HfTi2Pd intermetallic in P4mm, no. 99 by r²SCAN -> DOS at the Fermi level (SOC included) 0.93 per eV per atom
SrMnSb2 in P4/nmm by r²SCAN+rVV10 -> first-neighbor distance r(Mn–Sb) 2.75 Å, closest Sb–Sb contact distance 3.11 Å, first-neighbor distance r(Sr–Sb) 3.42 Å
UNi4In in F-43m by r²SCAN -> volume-specific absorption cross-section σ_abs/V of a small sphere in H₂O (400–700 nm) 12 μm²/μm³, volume-specific absorption cross-section σ_abs/V of a small sphere in H₂O (700–1350 nm) 4.8 μm²/μm³
Br2Cl4Cs2Ta in I4/mmm, no. 139 by r²SCAN+rVV10 -> magnetization M 0.1 μB per atom
Ag3TaBr2Cl6 in C2/m by r²SCAN+rVV10 -> EFG tensor eigenvalue Vzz for Ta -5.09 ×10²¹ V/m², tantalum electric field gradient (EFG) asymmetry parameter 0.51, magnitude of e²qQ/h at the Ta site 390 MHz, highest NQR transition frequency for Ta 81.4 MHz, EFG tensor eigenvalue Vzz for Br -19.8 ×10²¹ V/m², bromine electric field gradient (EFG) asymmetry parameter 0.83
FePd12Cu3 intermetallic in P4/mmm, no. 123 by r²SCAN -> volume dependence of the magnetic moment, ∂ln m/∂ln V 1.76, bulk modulus (K) 179 GPa
Rh4InAs3 in Imm2 by r²SCAN -> average Bader volume of Rh 16.5 Å³, average Bader volume of In 17.3 Å³, average Bader volume of As 16.0 Å³
MnP-type RhSb by r²SCAN -> occupation n_4d per Rh atom 8.5, occupied Rh 4d band center relative to the Fermi level -3.04 eV, occupation n_5s per Sb atom 1.6, occupied Sb 5s band center relative to the Fermi level -10.43 eV, occupation n_5p per Sb atom 3.2, occupied Sb 5p band center relative to the Fermi level -4.43 eV
Sr2LaNi4Ga2 intermetallic in C2/m, no. 12 by r²SCAN -> R(450 nm) 51 %, R(550 nm) 52 %, R(633 nm) 54 %, R(650 nm) 55 %
CaYbInSe4 (calcium ytterbium indium selenide) in Pnma, no. 62 by r²SCAN+rVV10 -> occupation n_4p per Se atom 4.8, occupied Se 4p band center relative to the valence band maximum -1.53 eV
Hf2Ru3In intermetallic in P4/mmm, no. 123 by r²SCAN -> volume-specific absorption cross-section σ_abs/V of a small sphere in H₂O (400–700 nm) 9.1 μm²/μm³, volume-specific absorption cross-section σ_abs/V of a small sphere in H₂O (700–1350 nm) 5.8 μm²/μm³
SrFeF4 (strontium iron fluoride) in C2/c, no. 15 by r²SCAN+U shifted to the HSE06 gap -> direct absorption onset at α = 1 μm⁻¹ 4.60 eV, theoretical energy difference ΔE (absorption onset minus band gap) 0.76 eV, direct absorption onset at α = 10 μm⁻¹ 7.89 eV, α at 589 nm (direct transitions only) 0.00 per μm, theoretical maximum power conversion efficiency of a 0.5 μm thick solar cell from direct absorption 0.0 %
AgCuI2 in Pmn21 by r²SCAN+rVV10 shifted to the HSE06 gap -> RI (long-wavelength limit) 2.23, ε∞ 4.98, refractive index at a wavelength of 589 nm 2.36, birefringence Δn at long wavelengths 0.040, Δn(589 nm) 0.054, direct absorption onset at α = 1 μm⁻¹ 2.48 eV
Cu2GeHgS2Se2 in Fmm2, no. 42 by HSE06 -> theoretical energy band gap 0.8 eV
LaCo2SiC in Cmcm by r²SCAN -> elastic constant C11 255 GPa, elastic constant C12 67.5 GPa, elastic constant C13 109 GPa, elastic constant C22 284 GPa, elastic constant C23 50.6 GPa, elastic constant C33 254 GPa
La5ScMg4 intermetallic in P4/mmm, no. 123 by r²SCAN -> bulk modulus B 34 GPa